* Ca2HfZrSbP3 (space group Pm, no. 6), at 2 GPa: r2SCAN volume 22.2 Å³ per atom